AuCuTiZn in F-43m was studied in HSE06 hybrid DFT, where its calculated band gap equals 0.0 eV.